DFT results

W3NiB4 [Cm] | DFT-PBEsol (remark: doubtful: the cell and its end members may not have kept one structure) | energy relative to the composition-weighted average of WB and NiB in their Cmcm forms 70.33 meV/atom